Computed values

crystal	symmetry	case	method	remark	result
2H-WSe2	-	Pt substitutional on W (Pt_{W})	G0W0 from r²SCAN + r²SCAN+rVV10 relaxation energies	spin-orbit coupling matters here, and is left out; less sure for a partly filled d or f shell; a charge may not be stable; a doubtful quasiparticle; not converged with the cell's size; not checked against measurements	transition level above valence band (-1/-2) 1.44 eV
the aqueous cleavage of the Si-N bond of Si(OH)3-NHSi(OH)3 (a cluster model of silicon nitride) by water (helped by H3PO4)	-	3 further explicit waters, etchant at 1 mol/L, associative path	ωB97M-V/SMD//B3LYP-D4	this method missed its lab check; ωB97M-V's Si-N barriers are far below those from measured etch rates	Gibbs energy barrier at 25 °C (largest rise from the reactants or any minimum reached first) 45.1 kJ/mol; log10 of the Eyring rate per bond in s⁻¹ (25 °C, 1 mol/L of etchant) 4.9; log10 of the second-order Eyring rate constant per bond in L mol⁻¹ s⁻¹ (25 °C, dilute limit) 4.9
reaction Rh(CH3CH(CH2)CH3)F* → RhF* + CH3CH(CH2)CH3* on Al/Rh-terminated RhAl(110)	-	-	RPBE//rev-vdW-DF2	this method puts whole depositions too far uphill	reaction energy (each species adsorbed separately) 0.44 eV
amorphous In-Ga-Zn oxide (In:Ga:Zn = 5:1:3)	-	O atom (bonded to 1 In and 2 Zn; to 2 In and 2 Zn without the defect; 2.81 Å from the defect) at interstitial H (charge -1; as a hydroxyl; nearest metals Zn at 2.4 Å, Zn at 2.5 Å, In at 2.5 Å, In at 2.9 Å and In at 3.3 Å)	r²SCAN	such values missed their lab check; a learned potential made the glass; it may ionize in a larger cell; metals trap two of the electrons, and in HSE06 such forms are almost never as stable as charge +1; includes a lasting rearrangement of the glass	quadrupole coupling C_Q of ¹⁷O -3.19 MHz; field-gradient asymmetry η 0.88
gas-phase reaction GaBr3 + H2S → GaBr2(SH) + HBr	-	-	transition-state theory on PBE0-D3(BJ)	not checked against measurements; the saddle lies below the separated products; the barrier from the reactants' complex may be much higher	log10 of the rate per molecule in s⁻¹ under 100 Pa of the co-reactant (200 °C) 1.5; log10 of the rate per molecule in s⁻¹ under 100 Pa of the co-reactant (300 °C) 1.7; log10 of the rate per molecule in s⁻¹ under 100 Pa of the co-reactant (400 °C) 1.8
monoclinic HfO2	P2_1/c, no. 14	complex of a Lu substitutional on Hf and a Si substitutional on Hf (Lu_{Hf}–Si_{Hf}), charge -1, C1 symmetry, local vibrational mode: the 2nd highest of 2, mainly a stretch of O-Si	r²SCAN	its lab check passed, but had no case like this; may lie within the host's longitudinal optical band	isotope shift of the harmonic wavenumber (³⁰Si in place of ²⁸Si at the defect's Si) -6.5 cm-1; isotope shift of the harmonic wavenumber (¹⁸O in place of ¹⁶O at an O 1.66 Å from the defect's Si) -23.0 cm-1
wurtzite AlN with B on 4.17% of the cation sites	-	(0001) film at +3% biaxial strain, one quasi-random Al46B2N48 cell, single domain	r²SCAN	not checked against measurements	piezoelectric constant e33 2.07 C/m²; piezoelectric constant e31 -0.39 C/m²; piezoelectric constant e15 -0.01 C/m²; piezoelectric constant e31,f of a clamped film -1.10 C/m²
amorphous Si3N4 substrate covered with NH2 at 4.3 per nm² and NH at 4.3 per nm²	-	etch step (*N)3Si(NH2) + HF(g) + NH3(g) → (*N)3SiF + NH3(g) + NH3(g) (HF replacing NH2, with NH3 as the proton's relay), surface Si with pre-reaction bonds to N of 1.72, 1.75, 1.77 and 1.77 Å, of which the 1.72 Å one breaks, lateral cell area 1.16 nm²	r²SCAN+rVV10	not checked against measurements; a lower adsorbed state, with the proton already passed, may exist; a proton is already shared or passed in the adsorbed state; one patch of a glass that a learned potential made; one site of one small amorphous model; the surface is metastable, as it has a lower form	co-adsorption energy of both molecules before reaction (negative if bound) -1.56 eV
silanol-terminated SiO2 (α-cristobalite, (101) face) with 4.9 single ≡Si–OH sites per nm²	-	O atom (in C8H19N2OW; bonded to H and W; accepting an H bond from O, donating an H bond to O) of the adsorbed product of the step O-W(NtBu)2(NMe2)* + H2O → O-W(NtBu)2(OH)* + HNMe2 (earlier: W(NtBu)2(NMe2)2 binds at O-H and loses NMe2 as HNMe2), at a coverage of 0.61/nm²	r²SCAN+rVV10	the product may have lower forms	bond length O-H 0.97 Å; bond length O-W 1.92 Å; hydrogen-bond length from H to its acceptor (accepted from O) 1.84 Å; hydrogen-bond length from H to its acceptor (donated to O) 2.17 Å; height above the adsorbate-free surface's top heavy atom 1.6 Å
ionizing collision of an electron with a free O2CH molecule producing CO2 + H⁺ + 2e	-	parent molecule: the neutral radical of the formato ligand	B2GP-PLYP-D3(BJ)//ωB97X-D3(BJ)	not checked against measurements	thermochemical threshold energy at 0 K 12.81 eV
In(NMe2)3 adsorbed on fluorinated bixbyite In2O3(111), with 10.1 F per nm²	-	intact molecule, surface coverage 0.56 nm^-2	r²SCAN+rVV10	not checked against measurements; the gap nearly closes, so it's sensitive to the cell and method; one of several forms of this termination; counts from the monomer, though the vapour can be largely dimers; a bond of the surface opens	adsorption energy (negative if bound) -3.94 eV
tetragonal (P42/nmc) ZrO2 with Ge on 6.25% of the cation sites	-	stress-free, one quasi-random Zr30Ge2O64 cell	PBEsol	not checked against measurements	shortest edge of the pseudocubic cell 5.057 Å; middle edge of the pseudocubic cell 5.067 Å; longest edge of the pseudocubic cell 5.177 Å
gaseous ZrEtCl	-	name: chloro(ethyl)zirconium	CCSD(T)//ωB97X-D3(BJ)	not checked against measurements; a ground state's spin is unsure; spin-contaminated	vertical electron affinity 0.84 eV
gas-phase dissociation PtMe2 → PtMe + CH3	-	-	ωB97M-V//ωB97X-D3(BJ)	not checked against measurements; includes a large, rough spin-orbit shift	bond dissociation energy at 0 K 2.53 eV
OH- and H-passivated Si(100)-2×1 (one of each per dimer, OH lining one side of the row and H the other)	-	C atom (in C2H4O; bonded to H, O and C, and to Si of the surface) of reacted MeCHO (inserted into a surface Si-Si bond), at a coverage of 0.85/nm²	r²SCAN ΔSCF on r²SCAN+rVV10 geometries	other products may be lower	core-level C 1s binding energy (from the vacuum level of the adsorbate-free surface, calibrated to one measured line) 290.21 eV
BN	F-43m	O on N's site, net spin 0 μB at charge +1 and 1 μB at charge 0	DD-r²SCAN + one-dimensional multiphonon theory with HSE06 coupling	one charge is never the lowest (negative U); from an extrapolated curve; near or past the s-wave limit, so it only shows fast capture; such values missed their lab check badly, and real capture can be far faster	direct multiphonon capture cross-section at 300 K (electron capture at charge +1) 2.2e-12 cm²
[Si(C3H5O3)(OH)3](aq)	-	tetrahedral, singlet, ligand bound by 1 alcohol O, protonated at carboxyl O; ligand, in any protonation state: L-lactate	ωB97M-V/SMD//B3LYP-D4 with no outer waters	-	Wiberg bond order from Si to the ligand's alcohol O 0.70; lowest Wiberg bond order from Si to hydroxide 0.75; highest Wiberg bond order from Si to hydroxide 0.76
Zn(N(CH3)2)* → Zn* + N(CH3)2* on the W(110) surface	-	-	r²SCAN+rVV10//rev-vdW-DF2	this method puts whole depositions too far uphill	reaction energy (each species adsorbed separately) -0.48 eV
aqueous species Fe(OH)(H2O)5⁺	-	octahedrally coordinated, four unpaired electrons, S = 2	ωB97M-V/SMD//B3LYP-D4 with 12 explicit outer waters	-	mean total intrinsic atomic orbital charge on the outer waters 0.25 e
the gas-phase reaction W(OtBu)6 + H2O → W(OH)(OtBu)5 + tBuOH	-	-	ωB97M-V//PBE0-D3(BJ)	not checked against measurements; the barrier from the reactants' complex may be much higher	activation enthalpy at 298 K (one step, from separated reactants) 149.9 kJ/mol; Gibbs energy of activation at 298 K and 1 bar (one step, from separated reactants) 207 kJ/mol; Gibbs energy of activation at 500 K and 1 bar (one step, from separated reactants) 245 kJ/mol; Gibbs energy of activation at 700 K and 1 bar (one step, from separated reactants) 281 kJ/mol
pair of neutral Se and Rh atoms in vacuum	-	energies in the center-of-mass system, collision at zero impact parameter, lowest state found	scalar-relativistic Hartree-Fock	not checked against measurements	distance of closest approach (at 1000 eV) 0.637 Å; distance of closest approach (at 3000 eV) 0.4596 Å
gas-phase dissociative ionization e⁻ + Hmmp → (CH3)2COH⁺ + CH2OMe + 2 e⁻	-	parent molecule: 1-methoxy-2-methyl-2-propanol	PBE0-D3(BJ)//ωB97X-D3(BJ)	-	thermochemical threshold energy at 0 K 9.48 eV
reconstructed, F-bearing fluorinated monoclinic ZrO2(-111) after substitution of F for O (1.5 O sites per nm², 2 F per site)	-	surface unit cell of 1.33 nm²	r²SCAN+rVV10	a rebuilt layer, which a real surface needn't reach	mean Bader charge before the modification (surface Zr bonded to 1 F of the added atoms) 2.73 e; mean Bader charge after the modification (surface Zr bonded to 1 F of the added atoms) 2.75 e; mean length of the intact back bonds to F, O before the modification (surface Zr bonded to 1 F of the added atoms) 2.168 Å; mean length of the intact back bonds to F, O after the modification (surface Zr bonded to 1 F of the added atoms) 2.163 Å
RuSi	Pm-3m, no. 221	interstitial O atom (O_{i}), lowest-energy site, O referenced to gas-phase O2	RPBE on rescaled r²SCAN geometries	not checked against measurements	solution energy (without zero-point energy) 1.99 eV; solution energy (with zero-point energy from r2SCAN) 2.02 eV
aqueous conversion of [Bi(C2H6O7P2)(H2O)6]⁺ (dodecahedral, singlet, ligand bound by 2 phosphoryl O, protonated at alcohol O and phosphoryl O ×2) to [Bi(C2H6O7P2)(H2O)4]⁺ (octahedral, singlet, ligand bound by 2 phosphoryl O, protonated at alcohol O and phosphoryl O ×2)	-	balanced by liquid water; ligand, in any protonation state: 1-hydroxyethane-1,1-diphosphonate	PBE0-D3(BJ)/SMD//B3LYP-D4 with no outer waters	not checked against measurements	standard Gibbs energy change at 25 °C -8.6 kJ/mol
COOH(ads) → CO2(ads) + H(ads) on Si-terminated tetragonal WSi2(112)	-	-	optB88-vdW//rev-vdW-DF2	not checked against measurements	reaction energy (each species adsorbed separately) -0.91 eV
beta-Ga2O3	C2/m, no. 12	Cu substitutional on Ga (Cu_{Ga}), 4i site, CN = 6 (O), d_avg = 2.00 Å, each μ equal to that of the pure element	r²SCAN with HSE06 band edges	not checked against measurements	formation energy with Fermi level in mid gap 4.05 eV; most stable charge with Fermi level in mid gap 0.00 e
Heusler Ni2HfAl	Fm-3m, no. 225	-	RPBE	not checked against measurements	squared Drude plasma energy 21.1 eV²
the reaction Al(N(CH3)2)Br2* → AlBr2* + N(CH3)2* on Al-terminated Al3Ta(110)	-	-	optB88-vdW//rev-vdW-DF2	this method puts whole depositions too far uphill	reaction energy (each species adsorbed separately) 0.63 eV
Sn_Ga accompanied by added F near the interface of an a-SiO2 layer on a-InGaZnO4 (model #2)	-	d_int = 2.5 Å (in a-InGaZnO4, from interface #1)	HISS	one site in one model; includes a wider rearrangement of the stack; its depth differs with its charge; not checked against measurements	binding energy (positive if bound) relative to a free F atom (Fermi level at the VBM of amorphous InGaZnO4) 2.61 eV
the aqueous equilibrium [ScF(H2O)5]²⁺ ⇌ [ScF(OH)(H2O)4]⁺ + H⁺	-	-	ωB97M-V/C-PCM//B3LYP-D4 with no outer waters and a literature proton hydration energy	the same calculation in ωB97M-V/SMD missed its lab check	pKa at 25 °C -2.8
bare Ru(0001) slab	-	reaction MoO2Cl2 → MoOCl2* + O* at a full inhibitor layer of butylphosphonic acid (bound by BuPO3H2 → PC4H10O3* + ½ H2; 5.7 per nm²), A = 1.57 nm², P = 10 Pa	transition-state theory on optB88-vdW//r²SCAN+rVV10	not checked against measurements; an inhibitor lifts off the surface, over an unknown barrier; from a constrained structure, not a true saddle; includes a rearrangement of the surface; other bonds change too; the adsorbed precursor is ionized, so this holds only at about one per cell; the inhibitors move aside, over an unknown barrier; the reference layer relaxed to a lower form; the top may be a constrained point on the way into the layer; with estimated vibrations	log10 of the rate constant of the reaction from the adsorbed state in s⁻¹ (400 °C) -3.4